Simulation summary

Task: estimate the rev-vdW-DF2 result for a bilayer of WSiGeN4 (N-Ge-N-W-N-Si-N from the bottom) on MoSi2N4 midway between AbBcBbA BaAcAaB and AbBcBbA CbBaBbC stacking (sites lettered from the bottom, anions in capitals, strained to a common lattice) (remark: not checked against measurements).
Answer: energy relative to AbBcBbA BaAcAaB stacking 29.71 meV per unit cell, interlayer distance between facing atomic planes 3.042 Å and Δφ (electrostatic potential in vacuum, above minus below) 557.6 mV

Q: What does r²SCAN+rVV10 give for a bilayer of MoSiGeN4 (N-Si-N-Mo-N-Ge-N from the bottom) on MoSiGeN4 (N-Ge-N-Mo-N-Si-N from the bottom) in AbBcBbA AcCbCcA stacking (sites lettered from the bottom, anions in capitals) (remark: not checked against measurements)?
A: The energy relative to AbBcBbA BaAcAaB stacking is 92.31 meV per unit cell and the interlayer distance between facing atomic planes is 3.485 Å.